DFT results

* (100) RuFeTiSi surface in P4/nmm, no spin: r2SCAN surface energy 2.75 J/m2
* Pt4Ge3SiTe4 in R3, (10-11) surface: r2SCAN+rVV10 surface energy 1.10 J/m2
* (101) SnCo2Ti2Te surface in P-4m2, no spin: r2SCAN+rVV10 (remark: may be polar) surface energy 2.04 J/m2
* (210) AuTlTe surface in Pbca: r2SCAN surface energy 0.15 J/m2
* dicobalt phosphide (Co2P) in Fm-3m, (111) slab, no spin: r2SCAN surface energy 2.13 J/m2
* (01-12) Nb7Zr surface in R-3m: r2SCAN surface energy 2.06 J/m2
* (311) CuZrHf surface in Fmmm: r2SCAN surface energy 1.81 J/m2
* Ce3N4 in I-43d, (100) surface: r2SCAN (remark: may be polar) surface energy 1.28 J/m2
* (312) W7Ti surface in P4/mmm: r2SCAN surface energy 3.66 J/m2
* scandium monosulfide (ScS) in P6_3/mmc, (10-11) slab: r2SCAN surface energy 1.16 J/m2
* (01-12) Al4Zn7Ag surface in P-3m1: r2SCAN surface energy 0.80 J/m2
* (110) MgAg2Te2 surface in P4_2/nmc: r2SCAN+rVV10 (remark: perhaps lowered by a distortion) surface energy 0.37 J/m2
* (10-11) Mo4N2H surface in R3m: PBEsol surface energy 2.76 J/m2
* (122) AlNbZrHf surface in Amm2: r2SCAN surface energy 1.91 J/m2
* Nb2Ni in I4/mcm, (312) surface, no spin: r2SCAN surface energy 2.60 J/m2
* (011) Ni18Sc6Ge11 surface in Immm, another cut, no spin: r2SCAN surface energy 1.76 J/m2
* cesium sulfide (Cs2S) in P-3m1, (01-12) slab: r2SCAN+rVV10 surface energy 0.17 J/m2
* MgZn3O4 in Pmn21, (010) surface: r2SCAN surface energy 1.14 J/m2
* (211) Ga2ZnSiAs4 surface in I-42m: r2SCAN surface energy 0.82 J/m2
* (001) AlTaHf2 surface in Cmcm: r2SCAN surface energy 2.09 J/m2
* (40-41) Au5Na3S4 surface in R-3m: r2SCAN surface energy 0.44 J/m2
* K6LiCu3Si2As6 in R32, (10-11) surface: r2SCAN+rVV10 (remark: may be polar) surface energy 0.64 J/m2
* (010) Ti2HfN3 surface in Immm: r2SCAN surface energy 1.54 J/m2
* (0001) BiLa3O3Se3 surface in R-3m: r2SCAN+rVV10 surface energy 0.15 J/m2
* (011) SiTeS surface in I2_12_12_1: r2SCAN+rVV10 surface energy 0.58 J/m2
* (112) ordered Zr0.75Ti0.25O2 surface in I-42m: r2SCAN surface energy 1.35 J/m2
* (210) NbHfBa2O6 surface in Fm-3m: r2SCAN+rVV10 surface energy 1.61 J/m2
* (110) InPb2TlSe4 surface in Cmmm: r2SCAN surface energy 0.26 J/m2
* Co3AlSi5 in Imm2, (031) surface, no spin: r2SCAN surface energy 1.66 J/m2
* Cs2GeO3 in P63, (11-20) surface: PBEsol surface energy 0.16 J/m2
* (010) ReCa2C2 surface in Pnma: r2SCAN surface energy 1.12 J/m2
* (10-12) CuCaP surface in P6_3/mmc: r2SCAN+rVV10 surface energy 1.17 J/m2